the reaction Ru(hfac)2(CO)2* → Ru(hfac)2(CO)* + CO* on Ru(0001) precovered with 13.2 Al per nm², 1.59 nm² cell, hfac: hexafluoroacetylacetonate | harmonic transition-state theory on rev-vdW-DF2 (remark: this method missed its lab check on clean surfaces' barriers; the surface itself rearranges; an adsorbed state may be short-lived; the search may have missed a lower arrangement of the layer; may be too fast, as any rise to the separated fragments isn't counted) | log10 of the forward rate constant in s⁻¹ at 200 °C: 10.0 | log10 of the forward rate constant in s⁻¹ at 300 °C: 10.4 | log10 of the forward rate constant in s⁻¹ at 400 °C: 10.7